{"compound": "Be3As2Se2", "space_group": "I41/amd", "method": "r2SCAN", "net magnetic moment μ [μB/atom]": 0.00}
{"compound": "Na3Bi", "space_group": "Fm-3m, #225", "method": "r2SCAN+rVV10", "net magnetic moment μ [μB/atom]": 0.00}
{"compound": "K2AgGaAs2", "space_group": "Ibam", "method": "r2SCAN+rVV10", "modulus of elasticity in shear [GPa]": 17, "E [GPa]": 43}
{"compound": "MgSiF6", "space_group": "R-3, #148", "method": "HSE06", "computed min. direct gap [eV]": 10.41}
{"compound": "P4Se5", "space_group": "Pna21, #33", "method": "HSE06+D3", "computed min. direct gap [eV]": 2.28, "theoretical density [g/cc]": 3.87, "energy relative to competing phases [meV/atom]": 16}
{"compound": "NiAlSi", "space_group": "F-43m, #216", "method": "r2SCAN", "E_f [eV atom⁻¹]": -0.53}
{"compound": "(C2H6)(CH4)(AsClF2)·2HF", "space_group": "P1, #1", "method": "r2SCAN+rVV10", "theoretical density [g/cc]": 1.70, "cohesion energy [eV atom⁻¹]": 3.60}
{"compound": "In7Ge2P7", "space_group": "R3m, #160", "method": "HSE06", "computed min. direct gap [eV]": 0.23}
{"compound": "HfW24O50", "space_group": "P3, #143", "method": "r2SCAN+U", "E_f [eV atom⁻¹]": -1.97}
{"compound": "MAX-phase Ta2GaC", "method": "r2SCAN", "E_f [eV atom⁻¹]": -0.58}
{"compound": "Tl3PbZrTe4I", "space_group": "P21/c, #14", "method": "r2SCAN+rVV10", "incompressibility [GPa]": 32}
{"compound": "Y5N3F4", "space_group": "I4/mmm, #139", "method": "r2SCAN+D4", "modulus of elasticity in shear [GPa]": 90, "E [GPa]": 225}
{"compound": "NaSb3Te2", "space_group": "P-3m1, #164", "method": "r2SCAN", "computed band gap Eg [eV]": 0.34}
{"compound": "Ba4InSnSb2O12", "space_group": "R-3m, #166", "method": "PBEsol", "theoretical density [g/cc]": 7.04, "energy relative to competing phases [meV/atom]": 5, "DOS at the Fermi level [per eV per atom]": 0.05}
{"compound": "CaDyTiNbO4N2", "space_group": "Pc, #7", "method": "r2SCAN with the gap of HSE06, with independent particles", "film extinction coefficient at 193 nm": 1.17, "film n at 193 nm": 2.18}
{"compound": "Li2TiS3", "space_group": "R-3, #148", "method": "r2SCAN, of the electrons alone, at long wavelengths", "birefringence magnitude": 0.584, "RI": 3.096}
{"compound": "Mn2FeCo3AlSi", "space_group": "Pmm2", "method": "r2SCAN", "V/N [Å³ per atom]": 11.4}
{"compound": "BaCdGaF7", "space_group": "C2/c", "method": "HSE06", "computed min. direct gap [eV]": 6.80, "theoretical density [g/cc]": 5.29, "energy relative to competing phases [meV/atom]": -3}
{"compound": "Ti2NbCN2", "space_group": "R-3m, #166", "method": "r2SCAN", "E_f [eV atom⁻¹]": -1.48}
{"compound": "RaGeAs2", "space_group": "C2/c, #15", "method": "HSE06+D3", "V/N [Å³ per atom]": 28.1}
{"compound": "Ti2C(310) surface", "space_group": "P42/mnm, #136", "method": "r2SCAN", "surface energy γ [J m⁻²]": 2.54}
{"compound": "HfTa4MoAs6", "space_group": "P-6m2", "method": "r2SCAN", "theoretical density [g/cc]": 11.43, "cohesion energy [eV atom⁻¹]": 5.71, "DOS at the Fermi level [per eV per atom]": 0.341}
{"compound": "FeN", "space_group": "F-43m, #216", "method": "r2SCAN", "theoretical density [g/cc]": 5.30, "energy relative to competing phases [meV/atom]": -106, "cohesion energy [eV atom⁻¹]": 4.88}
{"compound": "Zn4As2Br3", "space_group": "Pa-3", "system": "(210) surface", "method": "r2SCAN", "surface energy γ [J m⁻²]": 0.46}